Computed values

Task: estimate the HSE06 result for NiSiSe (space group Pca21).
Answer: calculated bandgap energy 0.36 eV

Q: What does HSE06 give for CaCuAs (space group P6$_{3}$/mmc)?
A: The calculated bandgap energy is 0.52 eV.

Task: estimate the HSE06 result for cerium iodosulfide (space group Pbca).
Answer: calculated bandgap energy 2.78 eV

Task: estimate the r2SCAN+rVV10 result for KBr4 (space group P-1).
Answer: calculated bandgap energy 1.98 eV

Q: What does HSE06 give for HoSbBr6 (space group C2) (remark: 4f levels left out)?
A: The calculated bandgap energy is 3.77 eV.

Q: What does r2SCAN give for Ti$_{2}$Sb (space group I4/mmm)?
A: The calculated bandgap energy is 0.00 eV.

When LuI3 (R-3) is measured, the band gap is 4.2 eV.
Q: What does HSE06 give for lutetium triiodide (space group R$\bar{3}$)?
A: The calculated bandgap energy is 3.89 eV.

Task: estimate the HSE06 result for calcium tetrafluoroborate (space group C2/c).
Answer: calculated bandgap energy 10.65 eV

Task: estimate the HSE06 result for TlLa$_{2}$IO$_{8}$ (space group C2/m).
Answer: calculated bandgap energy 3.12 eV

Task: estimate the HSE06 result for CsTlSnCl$_{4}$ (space group I4mm).
Answer: calculated bandgap energy 2.22 eV

Task: estimate the GW (G₀W₀@r2SCAN) result for MgBeSn$_{2}$P$_{4}$ (space group I$\bar{4}$).
Answer: calculated bandgap energy 2.04 eV

Task: estimate the HSE06 result for CsGdMgTe$_{3}$ (space group Cmcm).
Answer: calculated bandgap energy 2.39 eV

Q: What does HSE06 give for A-site-ordered perovskite YMn₃Al₄O₁₂?
A: The calculated bandgap energy is 4.41 eV.

Q: What does r2SCAN give for Sc$_{4}$Ge$_{2}$Sb (space group I$\bar{4}$2d)?
A: The calculated bandgap energy is 0.00 eV.

Task: estimate the HSE06 result for ScAuGe (space group P-6m2).
Answer: calculated bandgap energy 0.00 eV

Task: estimate the HSE06 result for Na$_{3}$Ho$_{2}$SbSe$_{6}$ (space group C2/m) (remark: 4f levels left out).
Answer: calculated bandgap energy 2.77 eV

Q: What does HSE06 give for La3PTe2 (space group C2/m)?
A: The calculated bandgap energy is 0.00 eV.

Task: estimate the HSE06 result for Sr$_{3}$NbAs$_{4}$ (space group Pnma).
Answer: calculated bandgap energy 0.00 eV

Task: estimate the HSE06 result for Mg$_{2}$ZrN$_{2}$ (space group P$\bar{3}$m1).
Answer: calculated bandgap energy 0.00 eV

Q: What does HSE06 give for Ba$_{2}$PrPaS$_{6}$ (space group P2$_{1}$/c) (remark: 4f levels left out)?
A: The calculated bandgap energy is 3.16 eV.

Q: What does HSE06 give for Sm$_{3}$Cu$_{3}$Sb$_{4}$ (space group I$\bar{4}$3d) (remark: 4f levels left out)?
A: The calculated bandgap energy is 0.51 eV.

Task: estimate the r2SCAN result for La$_{2}$MgNbO$_{6}$ (space group P2$_{1}$/c).
Answer: calculated bandgap energy 0.64 eV

Q: What does r2SCAN give for Y$_{3}$Mg$_{4}$Cu$_{4}$ (space group Immm)?
A: The calculated bandgap energy is 0.00 eV.

Q: What does HSE06 give for Fr2MnI6 (space group Fm-3m)?
A: The calculated bandgap energy is 0.00 eV.

Q: What does HSE06 give for C$_{14}$H$_{28}$MnN$_{2}$O$_{12}$S$_{2}$ (space group P$\bar{1}$)?
A: The calculated bandgap energy is 5.00 eV.

Q: What does HSE06 give for C$_{4}$H$_{8}$O$_{2}$S$_{2}$ (space group P2$_{1}$/c)?
A: The calculated bandgap energy is 5.70 eV.

Task: estimate the HSE06 result for Ba$_{3}$Au$_{2}$Sn$_{2}$ (space group C2/m).
Answer: calculated bandgap energy 0.00 eV

Q: What does HSE06 give for KAgMnCl4 (space group P21/m)?
A: The calculated bandgap energy is 4.46 eV.

Q: What does HSE06 give for C6H10BaNiO11 (space group Cc)?
A: The calculated bandgap energy is 5.83 eV.

Task: estimate the HSE06 result for Na₂FeSnO₄ (space group P2/m, monoclinic).
Answer: calculated bandgap energy 1.71 eV

Task: estimate the HSE06 result for K4Os2OCl10 (space group I4/mmm).
Answer: calculated bandgap energy 1.72 eV

Task: estimate the HSE06 result for Hf5S8 (space group C2/m).
Answer: calculated bandgap energy 0.00 eV